Calculations on PS (C2/c) (at 1 GPa) with r2SCAN meta-GGA yield a calculated band gap of 2.20 eV.